DFT results

[r2SCAN+rVV10] BiTeBr/PbFI bilayer: binding energy = 9.27 meV/Å², spacing = 3.62 Å
[r2SCAN+rVV10] CdI2 on SnSe2: binding energy = 10.6 meV/Å², spacing = 3.67 Å, interface dipole = -0.0685 eV
[r2SCAN+rVV10] SnSe/MgAl2S4 bilayer: binding energy = 15.3 meV/Å², spacing = 3.48 Å, interface dipole = 0.143 eV
[r2SCAN+rVV10] SnS2/GaS bilayer: binding energy = 12.4 meV/Å², spacing = 3.49 Å, interface dipole = 0.0154 eV
[r2SCAN+rVV10] SnSe2/WSe2 bilayer: binding energy = 15.0 meV/Å², spacing = 3.56 Å, interface dipole = 0.0468 eV
[r2SCAN+rVV10] WTeS/MoSeS bilayer: binding energy = 17.7 meV/Å², spacing = 3.34 Å, interface dipole = -0.0213 eV
[r2SCAN+rVV10] PdS2/MoTeS bilayer: binding energy = 16.9 meV/Å², spacing = 3.19 Å, interface dipole = -0.114 eV
[r2SCAN+rVV10] HfSe2/Mo0.25W0.75Te2 bilayer (remark: unreliable, as it has next to no gap): binding energy = 15.6 meV/Å², spacing = 3.65 Å, interface dipole = 0.137 eV
[r2SCAN+rVV10] PtSSe/MoTe2 bilayer: binding energy = 15.9 meV/Å², spacing = 3.69 Å, interface dipole = 0.0911 eV
[r2SCAN+rVV10] GeBi2Te4/antimonene bilayer: binding energy = 13.6 meV/Å², spacing = 3.62 Å, interface dipole = 0.0200 eV
[r2SCAN+rVV10] Bi2Se3/HfS2 bilayer: binding energy = 13.5 meV/Å², spacing = 3.32 Å, interface dipole = -0.0416 eV
[r2SCAN+rVV10] PtSeS/HfSeS bilayer: binding energy = 14.3 meV/Å², spacing = 3.29 Å, interface dipole = 0.0371 eV
[r2SCAN+rVV10] MoO3/ZnPS3 bilayer (remark: unreliable, as it has next to no gap): binding energy = 9.45 meV/Å², spacing = 3.04 Å, interface dipole = 0.365 eV